DFT results

compound & symmetry & case & theory & result \\
\hline
Sr3LaNb3O12 & R3 & - & DD-r2SCANH with spin-orbit coupling & DD-r2SCANH minimum direct gap minus fundamental gap 0.15 eV \\
orthorhombic PtHoSi & Pnma, No. 62 & - & DFT (PBEsol) & phonon-limited electrical resistivity at 300 K in the lowest-resistivity direction 23.01 μΩ-cm; maximum-to-minimum directional resistivity ratio 2.15; Ziman resistivity ρ$_{e}$-ph at T = 77 K 6.21 μΩ-cm; temperature coefficient of resistivity (TCR) due to electron-phonon scattering at 300 K 0.358 % per K; Drude transport lifetime τ$_{tr}$ at T = 300 K 8.6 fs; DFT-PBEsol intraband plasma frequency 4.07 eV \\
PuNi3-type Ni$_{3}$Y & - & (01$\bar{1}$2) face & r2SCAN meta-GGA & WF 3.7 eV \\
monoclinic NiZnSi$_{2}$O$_{6}$ & C2/c, No. 15 & - & r2SCAN+U, with HSE06's ε∞ & highest Γ-point phonon frequency including LO–TO splitting 1129 cm-1 \\